Simulation summary

[RPBE//r2SCAN+rVV10] otherwise clean Si(001)-(2×1) surface, reaction H* + H* → H2(g) (recombinative desorption) at the two atoms of one dimer (Si-H and Si-H), 2.36 nm² cell (remark: not checked against measurements): reaction energy (to the separated products) = 1.68 eV, reaction energy (to the adsorbed products, before desorption) = 1.70 eV, desorption energy of the gaseous product = -0.03 eV
[rev-vdW-DF2//r2SCAN+rVV10] a-SiO2 with an OH site density of 4.1 sites/nm², reaction Mo(CO)6 → Mo(CO)5* + CO at a full inhibitor layer of butyltrihydroxysilane (bound by Si(nBu)(OH)3 + H* → SiC4H11O2* + H2O; 2.8 per nm²), less one molecule per cell,, 1.45 nm² cell (remark: not checked against measurements; one patch of a glass that a learned potential made; the slab has a lower form): reaction energy (from the separated reactants to the adsorbed products) = 0.54 eV